Simulation summary

| Crystal | Case | Functional | Remark | Activation barrier from the adsorbed state [eV] |
|---|---|---|---|---|
| clean TiN(100) surface | reaction Mo(CO)6 → Mo(CO)5* + CO* at a full inhibitor layer of pyridine (bound by pyridine → C5H4N* + ½ H2; 4.5 per nm²), supercell area of 1.78 nm² | r2SCAN+rVV10 | not checked against measurements; from a constrained structure, not a true saddle; its electronic state is in doubt; the inhibitors move aside, over an unknown barrier | 4.29 |
| aminated m-HfO2(001) (3.8 μ-NH2 and 3.8 μ-OH per nm²) | reaction O-H* + Ru(tmm)(CO)3 → O-Ru(CO)3(tmm·H)* (Ru(tmm)(CO)3 = tricarbonyl(trimethylenemethane)ruthenium), supercell area of 1.06 nm² | HSE06-D3(BJ)//r2SCAN+rVV10 | r2SCAN+rVV10 missed its lab check on barriers; a lower path may exist; a lower, reacted state exists; crowded by its periodic images; the slab has a lower form | 2.61 |